Calculated properties

Compound, Space group, Case, Theory, Remark, Result
SiCl₂CH₃(ads) → CH₃(ads) + SiCl₂(ads) on Mo₃Si(110) with Si termination, -, -, rev-vdW-DF2, -, "TS C···Si distance (bond cleavage) 2.29 Å; magnitude of the imaginary vibrational wavenumber at the saddle point, slab kept rigid 253 cm⁻¹; net QTAIM charge on the adsorbate in the transition state -0.57 e; zero-point vibrational energy correction to the forward reaction barrier -0.04 eV"
rutile magnesium fluoride, P4₂/mnm, magnesium-site yttrium, HSE06, this method missed its lab check on levels, full width at half maximum of the emission band at 300 K for hole capture at charge 0 0.76 eV
hcp Ru (101̄3)[12̄10] symmetrical tilt grain boundary containing W, -, 1.5 solute atoms per nm², RPBE, the same calculation in r2SCAN missed its lab check, "minimum segregation energy over all sites, relative to the most stable bulk Ru site (negative if bound) -0.25 eV"
the gas-phase oxidative addition IrCl(CO)2 + HCl → IrHCl2(CO)2, -, -, transition-state theory with Eckart tunneling on ωB97M-V//ωB97X-D3(BJ), "this method missed its lab check on rates; overstated, as the saddle lies below the reactants; may be far slower at low pressure", log₁₀ of the rate coefficient in cm³ molecule⁻¹ s⁻¹ at 100 °C in the high-pressure limit -10.4; log₁₀ of the rate coefficient in cm³ molecule⁻¹ s⁻¹ at 200 °C in the high-pressure limit -11.0; log₁₀ of the rate coefficient in cm³ molecule⁻¹ s⁻¹ at 300 °C in the high-pressure limit -11.3; log₁₀ of the rate coefficient in cm³ molecule⁻¹ s⁻¹ at 400 °C in the high-pressure limit -11.6
V_O + 2 H near the a-HfO₂/a-InGa₃Zn₂O₈ interface, -, 0.2 Å into the amorphous HfO2 from interface 1, HISS, one site in one model; includes a wider rearrangement of the stack; a lower structure may be missing; the passivant doesn't stay bonded at the defect; not checked against measurements, "energy of reaction for passivation, atoms referenced to H₂ molecules, Fermi energy at midgap of a-InGa₃Zn₂O₈ (negative = exothermic) -3.83 eV"
a-InGaZnO₄ model prepared by cooling at 3 K/ps, -, "Ga atom (bonded to 4 O; 2.80 Å from the defect) at interstitial H (charge -1; as a hydroxyl; nearest metals Zn at 2.3 Å, Ga at 2.3 Å, In at 2.5 Å, Ga at 2.8 Å and In at 2.8 Å)", r²SCAN, "such values missed their lab check; a learned potential made the glass; it may ionize in a larger cell; metals trap two of the electrons, and in HSE06 such forms are almost never as stable as charge +1", ⁷¹Ga QCC (C_Q) 24.9 MHz; electric-field-gradient (EFG) asymmetry η 0.73
CHNH₂* fragmentation step giving NH₂* + CH* on an Al₃Sc(111) slab with an Al/Sc mixed termination, -, -, RPBE//rev-vdW-DF2, -, forward activation barrier from the adsorbed reactant 1.09 eV
the reaction Rh(Me-amd)(CO)2* + H* → Rh(CO)2* + HMe-amd* on Al/Rh-terminated RhAl(110), -, "HMe-amd: N,N'-dimethylacetamidine, Me-amd: N,N'-dimethylacetamidinate", optB88-vdW//rev-vdW-DF2, this method puts whole depositions too far uphill, reaction energy with each species adsorbed separately -0.24 eV